First-principles data

Calculations on O migration by the interstitial mechanism in ScAl (Pm-3m) (under 1 bar each of H2O and H2, as if the solution stayed dilute and no compound formed) with PBEsol + harmonic transition-state theory on rescaled r2SCAN geometries and vibrations (remark: not checked against measurements; beyond the dilute limit, so only a formal value) yield a base-10 logarithm of the permeability in atoms per meter per second at 100 °C of 22.4, a base-10 logarithm of the permeability in atoms per meter per second at 400 °C of 21.6 and a base-10 logarithm of the permeability in atoms per meter per second at 800 °C of 21.4.

With r2SCAN+rVV10 + harmonic transition-state theory on rescaled r2SCAN geometries and vibrations, we obtain for chlorine diffusing interstitially in AlNi (Pm-3m, #221) (HCl/H2 atmosphere at 1 bar per gas, treated as a dilute solid solution with no compound precipitation) (remark: not checked against measurements; the small cell strains the interstitial, raising its energy; the small cell strains the saddle, raising its energy) a base-10 logarithm of the permeability in atoms per meter per second at 100 °C of -75.7, a base-10 logarithm of the permeability in atoms per meter per second at 400 °C of -34.2 and a base-10 logarithm of the permeability in atoms per meter per second at 800 °C of -14.9.

Calculations on hydrogen diffusing interstitially in Pd (Fm-3m, #225) (over-barrier hopping only, P_H2 = 1 bar, extrapolated from the dilute limit, compound precipitation ignored) with RPBE + harmonic transition-state theory on rescaled r2SCAN geometries and vibrations (remark: the same calculation in r2SCAN missed its lab check on activation energies; run without spin, though r2SCAN would give the crystal moments) yield a base-10 logarithm of the permeability in atoms per meter per second at 400 °C of 18.1 and a base-10 logarithm of the permeability in atoms per meter per second at 800 °C of 18.6.

With r2SCAN + harmonic transition-state theory, we obtain for B migration by the interstitial mechanism in CuAl2 (I4/mcm) (in the fastest direction, along [001], under 1 bar each of B2H6 and H2, as if the solution stayed dilute and no compound formed) (remark: not checked against measurements) a base-10 logarithm of the permeability in atoms per meter per second at 100 °C of 9.4 and a base-10 logarithm of the permeability in atoms per meter per second at 400 °C of 17.5.

Calculations on carbon diffusing interstitially in Rh (Fm-3m, #225) (CH4/H2 atmosphere at 1 bar per gas, treated as a dilute solid solution with no compound precipitation) with r2SCAN + harmonic transition-state theory (remark: this method missed its lab check on diffusivities) yield a base-10 logarithm of the permeability in atoms per meter per second at 100 °C of -20.1, a base-10 logarithm of the permeability in atoms per meter per second at 400 °C of 1.3 and a base-10 logarithm of the permeability in atoms per meter per second at 800 °C of 11.5.

Calculations on oxygen diffusing interstitially in Ir (Fm-3m, #225) (H2O/H2 atmosphere at 1 bar per gas, treated as a dilute solid solution with no compound precipitation) with PBEsol + harmonic transition-state theory on rescaled r2SCAN geometries and vibrations (remark: the same calculation in r2SCAN missed its lab check on diffusivities) yield a base-10 logarithm of the permeability in atoms per meter per second at 100 °C of -76.9, a base-10 logarithm of the permeability in atoms per meter per second at 400 °C of -33.5 and a base-10 logarithm of the permeability in atoms per meter per second at 800 °C of -13.2.

Calculations on sulfur diffusing interstitially in NTi (Fm-3m, #225) (at rest S takes a site of N and pushes that atom out, under 1 bar each of H2S and H2, as if the solution stayed dilute and no compound formed) with PBEsol + harmonic transition-state theory on rescaled r2SCAN geometries and vibrations (remark: not checked against measurements; the small cell strains the interstitial, raising its energy; the small cell strains the saddle, raising its energy) yield a base-10 logarithm of the permeability in atoms per meter per second at 100 °C of -117.2, a base-10 logarithm of the permeability in atoms per meter per second at 400 °C of -56.0 and a base-10 logarithm of the permeability in atoms per meter per second at 800 °C of -27.5.

Calculations on N migration by the interstitial mechanism in Al3Sc (Pm-3m) (under 1 bar of N2, as if the solution stayed dilute and no compound formed) with r2SCAN+rVV10 + harmonic transition-state theory on rescaled r2SCAN geometries and vibrations (remark: not checked against measurements; beyond the dilute limit, so only a formal value) yield a base-10 logarithm of the permeability in atoms per meter per second at 100 °C of 13.4, a base-10 logarithm of the permeability in atoms per meter per second at 400 °C of 15.4 and a base-10 logarithm of the permeability in atoms per meter per second at 800 °C of 16.4.